Calculated properties

At the HSE06 level, the (100) surface of Zr3SiO (space group Cmcm) (7.0 Å film) shows a density of electronic states g(E) within roughly 0.2 eV on either side of the Fermi level of 0.482 states/eV per atom. At the B1WC level, ordered Zn0.5Cd0.5O (space group Cm, #8) shows a mixing energy relative to ZnO and CdO in the P63mc structure of 7.915 meV/atom. At the r2SCAN level, Br replacing Se in PbSnSSe (space group P21/m, #11) (1-in-8 replacement) (remark: doubtful: the cells may differ in a second way, such as a distortion that only some of them made, so their differences needn't come from the stated change) shows a ΔE_sub of 0.18 eV. According to GAM, Pt2NiCu3 (space group C2/m, #12) (remark: doubtful: it includes the strain energy of another functional's geometry) has a formation energy per atom of -0.07 eV atom⁻¹. At the TASK level, Cl replacing Se (next to 3 Ti) in TiSn2S2Se4 (space group P-3m1, #164) (1-in-16 replacement) shows a calculated widest band gap in the vicinity of the Fermi level of 0.568 eV and a calculated HOMO-LUMO gap of 0.000 eV. According to r²SCAN+rVV10, a neutral Ga vacancy in Ba2GaAl (space group R3m) (28-atom cell) has a density of electronic states g(E) within roughly 0.4 eV on either side of the Fermi level of 0.851 states/eV per atom. At the r2SCAN level, AgNi2Cu2 (space group Fmm2, #42) shows a calculated VBM–CBM gap of 0.00 eV. At the PBEsol level, a (100)-oriented surface of ScZr2In3 (space group Cmmm, #65) (8.8 Å slab) shows a surface energy σ of 1.30 J/m^2. At the PBEsol level, Ti3Ni2Pt2Bi4 (space group C2, #5) shows a directionally averaged hole effective mass (harmonic mean) of 0.646 m_0 and a mixing energy relative to Ti3Pt4Bi4 and Ti3Ni4Bi4 in the I-42m structure of 9.685 meV/atom. According to HSE06, a neutral Pt-on-Si antisite defect (4-fold site) in Sr2Pt4NiSi3 (space group P-4m2, #115) (30-atom supercell, elemental reference states) (remark: doubtful: it includes the strain energy of another functional's geometry) has a formation energy of 0.36 eV. According to TASK, a freestanding sheet of NaSnBr3 (space group Cmc21, #36) (2-layer-thick film) has an ionization potential (IP) of 6.62 eV. At the PET-OMat-S (machine-learned potential) level, MnRh6In5 (space group Cmmm, #65) shows a K0 of 149 GPa. According to HISS, a (010)-oriented surface of In2Ga3N3As2 (space group Cm, #8) (7.2 Å slab) has an ionization potential (IP) of 5.76 eV. According to LDA (VWN), chalcopyrite MgSnAs2 has a calculated VBM–CBM gap of 0.37 eV. According to mTASK, ThCdNAs (space group R-3m, #166) has a calculated widest band gap in the vicinity of the Fermi level of 1.509 eV and a calculated HOMO-LUMO gap of 1.509 eV. At the HSE06 level, Se replacing Zn in Zn2SiO4-II (1-in-12 replacement) (remark: doubtful: a label or description may not fit the structure that was computed) shows an average distance from the impurity site to the 4 nearest atoms of 2.242 Å. According to MACE-MPA-0 (machine-learned potential), ordered Hf0.5Zr0.25Ti0.25Ir2Zn (space group Imm2, #44) has a K0 of 172 GPa. At the PBEsol level, Hg replacing Cu in CaLaCuTe3 (space group Cmcm, #63) (1-in-6 replacement) (remark: doubtful) shows a ΔE_sub of 0.78 eV. At the PBEsol level, a (10-10) surface slab of CrIr5 (~12 Å slab cut parallel to {11-20} of the hexagonal parent structure, with Co occupying the outermost Ir sites) (remark: doubtful) shows a work function of 4.71 eV. According to LDA, a (110)-oriented surface of ordered Sr0.8Ca0.2Te (space group I4/mmm, #139) (13.1 Å slab) has an ionization potential (IP) of 4.61 eV. According to r2SCAN, B substituting for Al in In3Ga3Al2P8 (space group P222) (1 in 4) has a ΔE_sub of 2.05 eV. According to PET-OMat-S (machine-learned potential), Hf2NiSi2 (space group P4/mbm) has a C44 of 123.2 GPa, a Poisson's ratio (Hill) of 0.266, a longitudinal sound velocity vl (polycrystalline) of 5.222 km s⁻¹, a polycrystalline shear wave velocity of 2.947 km s⁻¹ and a Debye temperature from elastic constants of 389.1 K. At the optB88-vdW level, a (10-10)-oriented surface of Hf2VN3 (space group P-3m1, #164) (5.4 Å slab) (remark: doubtful: it includes the strain energy of another functional's geometry) shows a surface energy σ of 2.69 J/m^2. According to LDA, monoclinic wolframite ScNbO4 (remark: doubtful: it includes the strain energy of another functional's geometry) has a formation energy per atom of -3.52 eV atom⁻¹. At the r2SCAN level, Au substituting for Si in Fe5Si3 (space group P63/mcm) (1 in 12) shows a unit-cell parameter a of 6.797 Å, a lattice parameter c of 4.667 Å, an average distance from the impurity site to the 11 nearest atoms of 2.613 Å and a per-atom volume change ΔV/V0 of 3.462 %. According to r2SCAN, a neutral N interstitial defect in MgZrGa2 (space group P4/mmm, #123) (cell size N_atoms = 32) has a density of electronic states g(E) within roughly 0.4 eV on either side of the Fermi level of 0.320 states/eV per atom. At the rev-vdW-DF2 level, a (100)-oriented surface of Pt4Pd4Bi (space group I4/mmm, #139) (12.7 Å slab) shows a density of electronic states g(E) within roughly 0.2 eV on either side of the Fermi level of 1.219 states/eV per atom. According to PBEsol, a (100)-oriented surface of Zr3Ta2C5 (space group C2/m, #12) (14.0 Å slab) has a work function of 4.57 eV. According to PET-OMat-S (machine-learned potential), the (010) surface of TlGeI3 (space group Pnma) (8.6 Å film) has a surface energy σ of 0.07 J/m^2. According to PBEsol, the (100) surface of Ba2TaAs3 (space group Cmcm) (12.8 Å film) (remark: doubtful) has a density of electronic states g(E) within roughly 0.2 eV on either side of the Fermi level of 0.307 states/eV per atom. According to LAK, a neutral Ru-on-Rh antisite defect (site 2 of 2) in Ru2Rh3CoAl6 (space group I4/mmm, #139) (24-atom supercell, elemental reference states) (remark: doubtful: it includes the strain energy of another functional's geometry) has a formation energy of 0.61 eV. According to rVV10, a neutral S vacancy (site 4 of 4) in TaSn3S8 (space group P2/m, #10) (24-atom supercell, elemental reference states) has a formation energy of 1.73 eV.